Simulation summary

Task: estimate the r2SCAN+rVV10 result for hexagonal NbTaSn2Te4 (space group P-6m2).
Answer: density of states at the Fermi level with spin-orbit coupling 0.42 per eV per atom

Task: estimate the DFT (r2SCAN) result for tetragonal SnIn4La5 (space group P4/mmm).
Answer: density of states at the Fermi level with spin-orbit coupling 0.70 per eV per atom

Task: estimate the DFT (r2SCAN) result for hexagonal ZnHf4C2P (space group P-6m2).
Answer: density of states at the Fermi level with spin-orbit coupling 0.44 per eV per atom and cohesion energy calculated with SO coupling 6.43 eV atom⁻¹

Q: What does DFT (r2SCAN) give for tetragonal Sn5In2Ba2 (space group P4/mmm)?
A: The density of states at the Fermi level with spin-orbit coupling is 0.52 per eV per atom.

Q: What does DFT (r2SCAN) give for MoSi2-type Au2Al (space group I4/mmm)?
A: The density of states at the Fermi level with spin-orbit coupling is 0.23 per eV per atom.

Task: estimate the DFT (r2SCAN) result for monoclinic IrNi6Fe3 (space group P2_1/m).
Answer: density of states at the Fermi level with spin-orbit coupling 0.69 per eV per atom and cohesion energy calculated with SO coupling 4.83 eV atom⁻¹

Task: estimate the DFT (r2SCAN) result for tetragonal AgIrCa2 (space group P4/mmm).
Answer: density of states at the Fermi level with spin-orbit coupling 0.27 per eV per atom

Q: What does DFT (r2SCAN) give for orthorhombic GaPt6Mn5 (space group Immm)?
A: The density of states at the Fermi level with spin-orbit coupling is 0.29 per eV per atom.

Task: estimate the r2SCAN+rVV10 result for monoclinic CuLa4Te3 (space group P2/c).
Answer: density of states at the Fermi level with spin-orbit coupling 0.67 per eV per atom

Q: What does DFT (r2SCAN) give for tetragonal AuPd3Ni2 (space group P4/mmm)?
A: The density of states at the Fermi level with spin-orbit coupling is 0.99 per eV per atom.

Task: estimate the DFT (r2SCAN) result for hexagonal Pt12Sc2Ge7 (space group P-6).
Answer: density of states at the Fermi level with spin-orbit coupling 0.27 per eV per atom

Task: estimate the DFT (r2SCAN) result for DyRhSn (space group P-62m).
Answer: density of states at the Fermi level with spin-orbit coupling 0.58 per eV per atom

Q: What does DFT (r2SCAN) give for trigonal In6PtSr2 (space group P-3m1)?
A: The density of states at the Fermi level with spin-orbit coupling is 0.46 per eV per atom.

Q: What does r2SCAN+rVV10 give for orthorhombic Pa2Cs3S7 (space group Cmmm)?
A: The density of states at the Fermi level with spin-orbit coupling is 0.45 per eV per atom.

Q: What does DFT (r2SCAN) give for hexagonal BiMg14Sb (space group P-6m2)?
A: The density of states at the Fermi level with spin-orbit coupling is 0.33 per eV per atom.

Task: estimate the DFT (r2SCAN) result for rhombohedral Al6Au8Pd (space group R-3).
Answer: density of states at the Fermi level with spin-orbit coupling 0.29 per eV per atom